Simulation summary

At the RPA@r2SCAN level, TiN₂ (titanium dinitride) [#58] shows an E_f of -0.5 eV atom⁻¹.
According to r²SCAN, CdLa₂Li₅Y₄ [#139] has an E_f of 0.0 eV atom⁻¹.
According to TPSS, Zr2TaTe6 [C2/m] (remark: doubtful: it includes the strain energy of another functional's geometry) has an E_f of -0.7 eV atom⁻¹.
According to r²SCAN, BeCd₅SSe₅ [#156] has an E_f of -0.7 eV atom⁻¹.
According to HSE, Au₂Ni₂O₆Te [#12] (remark: not the ground state; doubtful: it includes the strain energy of another functional's geometry) has an E_f of -0.9 eV atom⁻¹.
At the MACE-MPA-0 (machine-learned potential) level, RuVCoGa [F-43m] shows an E_f of -0.4 eV atom⁻¹.
According to r²SCAN, WIn8 [I4/mmm] has an E_f of 0.3 eV atom⁻¹.
At the r2SCAN+D3(BJ) level, C₆H₉N₃S₂ [#4] shows an E_f of -0.1 eV atom⁻¹.
At the GGA-PBEsol level, ordered MgS₀.₅Se₀.₅ [#15] shows an E_f of -1.4 eV atom⁻¹.
At the DFT-LDA level, MgCo6GaC2 [Fm-3m] (remark: doubtful: it includes the strain energy of another functional's geometry) shows an E_f of -0.2 eV atom⁻¹.
In the lab, PbO (P4/nmm) shows a formation enthalpy of -217.3 kJ/mol (litharge, 298 K). At the RPA@r2SCAN level, litharge (lead monoxide) shows an E_f of -1.2 eV atom⁻¹.
At the GGA-PBEsol level, Ag₅Cl₂PS₄ [#38] shows an E_f of -0.3 eV atom⁻¹.
At the RPA@r2SCAN level, La₂NaTe₄Tl [#10] shows an E_f of -1.4 eV atom⁻¹.
At the MACE-MPA-0 (machine-learned potential) level, Ta2Ir5RuGe4 [I4/mmm] shows an E_f of -0.3 eV atom⁻¹.
According to PET-OMat-S (machine-learned potential), FeMn₃Si₄Y₂ [#115] has an E_f of -0.7 eV atom⁻¹.
At the GGA-PBEsol level, COV₂ [#194] shows an E_f of -1.3 eV atom⁻¹.
According to r²SCAN, Ni₄Os [#71] has an E_f of 0.1 eV atom⁻¹.
According to DFT-LDA, Cu₂GeSb₂Sr [#164] has an E_f of -0.2 eV atom⁻¹.
At the vdW-DF2 level, TiRuO3 [R3c] shows an E_f of -2.3 eV atom⁻¹.
At the r2SCAN+D3(BJ)-ATM+SOC level, HfSSe₇Sn₃ [#156] shows an E_f of -0.7 eV atom⁻¹.
At the GGA-PBEsol level, CoFe₄Mn₂Pd [#139] (remark: doubtful) shows an E_f of 0.1 eV atom⁻¹.
According to rVV10, C₁₀H₈N₂O₂ [#14] has an E_f of -0.2 eV atom⁻¹.
According to r2SCAN-L, Ir₂Si [#225] has an E_f of -0.5 eV atom⁻¹.
According to LAK, Pd₂PtTl [#123] has an E_f of -0.1 eV atom⁻¹.